Simulation summary

compound; space group; system; method; remark; result
SiH2Cl2 on the Ni-precovered (7.8 atoms nm⁻²), Ni/Si-terminated NiSi(111) surface; -; supercell area of 1.16 nm²; rev-vdW-DF2; "this method missed its lab check on clean surfaces; a pose with a barely broken bond is lower; an adsorbed state may be short-lived; it may split as it lands"; adsorption energy (negative values indicate binding) -1.81 eV
monoclinic HfO2; P21/c; N on O's site next to interstitial Li, charge +1, spin 1/2, on the O site with 3 Hf at a mean 2.08 Å, about C1 symmetry, nucleus: Hf with 6 O at 2.05 to 2.24 Å and 1 N at 2.14 Å, 2.14 Å from the atom with the most spin; HSE06; "this charge is never the stable one; the isotropic part lacks core polarization"; "A_iso(¹⁷⁷Hf) -12.2 MHz; ¹⁷⁷Hf anisotropic hyperfine parameter b (A∥ = a + 2b) 1.59 MHz"
5-fold site of α-AlF3(01-12); -; ligand transfer F* + Sn(acac)2 → acac* + SnF(acac), which hands acac to a top Al atom (originally bonded to 5 F), 1.92 nm² supercell; r2SCAN+rVV10; "this method missed its lab check on barriers; a higher saddle may lie on the way; a lower path may exist; a more strongly bound state lies off this path; the saddle covers only a later part of the step; the saddle may be that of another motion"; overall barrier including desorption (largest rise from any state to a later one) 1.13 eV
amorphous In-Ga-Zn oxide (In:Ga:Zn = 3:1:1); -; "O atom (bonded to 3 In; 1.88 Å from the defect) at interstitial H (charge +1; as a hydroxyl; nearest metals In at 2.4 Å, Zn at 2.5 Å, Zn at 2.6 Å, In at 2.6 Å and In at 2.6 Å)"; LAK on r2SCAN geometries; "such values missed their lab check; a learned potential made the glass"; C_Q (e²qQ/h) of ¹⁷O 5.12 MHz
Al- and V-codoped o-HfO2 (Pca2₁), Al at 9.38% and V at 9.38% of the cation sublattice; -; stress-free, one Hf26Al3V3O64 SQS, monodomain, 1 = long axis, 3 = polarization direction with fluorite as the nonpolar reference; r2SCAN+rVV10; not checked against measurements; "elastic stiffness C11 211 GPa; elastic stiffness C22 338 GPa; elastic stiffness C33 367 GPa; elastic stiffness C23 128 GPa; elastic stiffness C13 66 GPa; elastic stiffness C12 76 GPa"
(101) surface of α-cristobalite SiO2 with a single-silanol density of 4.9 nm⁻²; -; "surface O atom (bonded to Si, and to Sb of the adsorbate; 0.4 Å below the adsorbate-free surface's top heavy atom) beside the adsorbed product of the step O-Sb(OEt)2* + Sb(SiMe3)3 → O-Sb(OEt)(Sb(SiMe3)2)* + SiMe3(OEt) (earlier: Sb(OEt)3 binds at O-H and loses OEt as EtOH), coverage 0.61 × 10¹⁴ cm⁻²"; HSE06 ΔSCF on r2SCAN+rVV10 geometries; "its lab check passed, but had no case like this; the product may have lower forms; less sure, as electrons probably drifted into a level that the hole pulls down"; "BE(O 1s) relative to E_vac of the surface prior to adsorption (single-line experimental calibration) 536.65 eV; O 1s core-level shift with respect to the substrate line -1.30 eV"
amorphous InZnO_x (In/Zn = 1/3); -; "O atom (bonded to 1 In and 3 Zn; 3.24 Å from the defect) at an O vacancy (charge 0; the missing O was bonded to 4 Zn; nearest metals Zn at 1.6 Å, Zn at 1.8 Å, Zn at 1.9 Å, Zn at 2.1 Å and Zn at 3.5 Å)"; HSE06 on r2SCAN geometries; "such values missed their lab check; a learned potential made the glass"; C_Q (e²qQ/h) of ¹⁷O 2.70 MHz
bimolecular oxidative-addition reaction between IrCl3(g) and CH4(g) producing IrH(CH3)Cl3(g); -; -; CCSD(T)//ωB97X-D3(BJ); "the same calculation in ωB97M-V missed its lab check on transition metals' reaction enthalpies; a species has a lower, rearranged form; strong spin-orbit coupling is left out"; enthalpy of reaction at 298 K -2.7 kJ mol⁻¹
amorphous Ga-Zn oxide (Ga:Zn = 1:1); -; "Zn atom (neighbours O at 1.94, 1.95 and 2.15 Å; H at 1.62 Å; nearest metal Zn at 2.78 Å; 1.62 Å from the defect) at an O vacancy with one H 2.2 Å away (charge -1; as H on metal; the missing O was bonded to 2 Ga and 2 Zn; the metals nearest to the vacant site are Ga at 1.4 Å, Ga at 1.6 Å, Zn at 2.1 Å, Zn at 2.6 Å and Zn at 2.7 Å)"; LAK ΔSCF on r2SCAN geometries; "not checked against measurements; a learned potential made the glass; metals trap two of the electrons; without the cell's charged background, about 0.2 eV higher per unit of positive charge"; Zn 2p XPS binding energy shift vs. the mean over Zn atoms in the defect-free film -0.20 eV
the gas-phase protolysis TaH3Cp2 + HCl → TaH2Cp2Cl + H2; -; -; PW6B95-D3(BJ)//ωB97X-D3(BJ); the same calculation in ωB97M-V missed its lab check on activation energies; enthalpy of the singlet transition state relative to the separated reactants at 298 K 57.9 kJ mol⁻¹
H12Si108 model of a-Si:H with 10% H; -; reaction Si-Si + HCl → Si-Cl + H-Si of one molecule with one Si-Si bond, at one 2.29 Å bond picked for a low transition state, with the attacked Si bonded to 4 Si, and the leaving Si to 4 Si at angles of 62°, 111° and 138° to the bond, at the transition state; r2SCAN+rVV10; "a learned potential made the glass; the attacked bond doesn't fully break"; "Bader charge on the attacked Si atom 0.12 e; Bader charge of the leaving silicon -0.24 e; QTAIM charge of the molecule's Cl atom -0.54 e; net Bader charge on the transferring H -0.01 e"
intermetallic Al8Mo3; C2/m, #12; carbon–vacancy defect pair (C_{i}–v_{Mo}), vacancy on the 4i Mo site, in a hole beside the vacant site, cell with β = 101°; RPBE; not checked against measurements; "formation energy above that of the most favorable C site, at the Al-rich extreme where the formation energy of a native defect falls to zero 0.24 eV; formation energy above that of the most favorable C site, at the Mo-rich extreme where the formation energy of a native defect falls to zero 2.61 eV; ΔE_f relative to the most stable C site (midpoint chemical potentials) 1.43 eV"